First-principles data

FeGaV3Se8 [R3m] by r²SCAN → energy of formation -0.8 eV per atom